Q: What does PBEsol + dilute-defect thermodynamics give for CoSi2 in #225 (0.2 at% Co above stoichiometry) (remark: the same calculation in r2SCAN missed its lab check on diffusion in compounds; a lower path may exist)?
A: The effective activation energy at 300 °C of diffusion by the Co antisite-vacancy pair, formation plus migration is 5.57 eV.